## cubic tungstia, +3% shear strain between [110] and [001]
HSE06 results
calculated energy band gap: 1.68 eV
lab value: unstrained WO3 (phase not stated): band gap 2.6 eV (direct)

## Sn2Te (P63/mmc)
HSE06 results
calculated energy band gap: 0.00 eV

## AuCsTeSe2 (#15)
HSE06 results
calculated energy band gap: 1.23 eV

## Au3Ag4Zn2In3 (P3m1)
HSE06 results
calculated energy band gap: 0.00 eV